Task: estimate the r2SCAN+rVV10 result for wurtzite-type AlN with gadolinium substituted on 33.3% of the cation sites ((0001) film, biaxial strain ε = +2%, one quasi-random cation arrangement in an Al32Gd16N48 cell) (remark: not checked against measurements).
Answer: ε_11^S (static, ⊥ c) 11.21 and static k value along c at fixed strain 14.81

Q: What does ωB97M-V//PBE0-D3(BJ) give for the gas-phase reaction GaH2(OiPr) → GaH + iPrOH (remark: not checked against measurements)?
A: The reaction enthalpy at 298 K is 122.2 kJ/mol, the Gibbs energy change on reaction at 298 K and 1 bar is 79 kJ/mol, the Gibbs energy change on reaction at 500 K and 1 bar is 49 kJ/mol and the Gibbs energy change on reaction at 700 K and 1 bar is 19 kJ/mol.

Task: estimate the DD-r2SCAN result for N on the Si site in β-Si3N4 (space group P63/m, hexagonal) (net spin moment: 1 μB for charge -2, 0 μB for charge -3) (remark: such values missed their lab check).
Answer: lattice relaxation energy in charge state -2, starting from the relaxed structure of charge state -3 2.17 eV, mean number of phonons emitted (Huang–Rhys factor) on relaxing in charge state -2 from the charge -3 geometry 38, ħΩ (charge -2, -2/-3 configuration coordinate) 54 meV, lattice relaxation energy in charge state -3, starting from the relaxed structure of charge state -2 1.78 eV, mean number of phonons emitted (Huang–Rhys factor) on relaxing in charge state -3 from the charge -2 geometry 25 and ħΩ (charge -3, -2/-3 configuration coordinate) 68 meV

Q: What does RPBE//r2SCAN+rVV10 give for the etch step *NbCl2 + *Cl → NbCl3(g) (the Nb is an adatom, and takes Cl from the terrace) on Nb(110) with 4.9 Cl per nm² on its terrace (1.23 nm² cell) (remark: not checked against measurements; the open-shell product is less sure; the saddle may be that of another motion)?
A: The overall activation barrier including product desorption (maximum energy increase from any state to a subsequent one) is 2.85 eV.

Q: What does r2SCAN give for an O atom (bonded to 1 In, 1 Ga and 2 Zn; 3.04 Å from the defect) at an O vacancy holding one H (charge +1; as H on metal; the missing O was bonded to 2 Ga and 1 Zn; nearest metals Ga at 1.9 Å, Zn at 2.4 Å, Ga at 2.9 Å, Ga at 3.0 Å and In at 3.5 Å) in amorphous InGaZnO4 (remark: such values missed their lab check; a learned potential made the glass)?
A: The ¹⁷O quadrupolar coupling constant C_Q is 2.18 MHz and the quadrupole asymmetry parameter η is 0.42.

Task: estimate the r2SCAN+rVV10 result for one H2O molecule in hydrogenated amorphous silicon carbon nitride (SiCN:H) with 39 at.% H (model composition Si36N22C28H54) (min.-energy site, 1 cell, d(center–nearest atom) = 2.08 Å in pristine glass, min. contact d(H···H) = 1.69 Å) (remark: not checked against measurements; the glass is a bond-switching model; for the intact gas, which may also react with the glass).
Answer: energy of solution from the gas phase (negative if energetically favourable) -0.47 eV and vibrational zero-point contribution to the solution energy E_sol 0.06 eV

Q: What does HSE06 give for a Cl-for-C substitution in 4H-SiC (hexagonal C site, spin moment 1 μB in charge state +2 and 0 μB in charge state +1) (remark: the spin is unsure)?
A: The (2+/+) double donor level above the valence band is 2.21 eV and the (2+/+) double donor level below the conduction band is 0.94 eV.

Q: What does r2SCAN ΔSCF on r2SCAN+rVV10 geometries give for an F atom (bonded to Al of the surface) of reacted CF2 (split into CF (on Al and O) and F (on Al)) on bare α-Al2O3(0001) (coverage 0.73 per nm²) (remark: not checked against measurements; other products may be lower)?
A: The F 1s core-level shift with respect to C-bound F in gaseous CF2 is -5.82 eV, the initial-state contribution to the F 1s core-level shift relative to F bonded to C in gas-phase CF2 is -4.72 eV and the screening contribution to the F 1s binding energy shift with respect to F bound to C in gaseous CF2 is -1.10 eV.